Q: What does GAM give for ordered SrHf₀.₅Zr₀.₅P₂ (P1̄) (remark: doubtful: it includes the strain energy of another functional's geometry)?
A: The energy difference ΔE with respect to the P2/m arrangement having 46% dissimilar-atom pairs is 180.2 meV/atom.